DFT (r2SCAN) predicts that As2GeSc6Te3 [C2/m] has a field gradient Vzz (Ge) of 0.69 ×10²¹ V/m², a field gradient's asymmetry (Ge) of 0.31, a quadrupole coupling size (Ge) of 3.25 MHz, a highest NQR line (Ge) of 0.537 MHz, a field gradient Vzz (As) of 0.24 ×10²¹ V/m² and a field gradient's asymmetry (As) of 0.19.

r2SCAN+U gives Ag2CuF5 [Pbam] a mean Bader charge (Ag) of 1.04 e, a mean Bader charge (Cu) of 1.47 e and a mean Bader charge (F) of -0.71 e.

DFT (r2SCAN) gives Zr2Cu2P3 [C2/m] a mean interband ε2 from 800 to 2500 nm of 26.

DFT (r2SCAN) predicts that BaPdCm2O5 [P4/mbm] has an energy above hull of 0.0 meV/atom, a cohesive energy of 5.89 eV/atom, a density of 10.23 g/cm³, a net moment of 0.00 μB per formula unit and a formation energy with spin-orbit coupling of -2.774 eV/atom.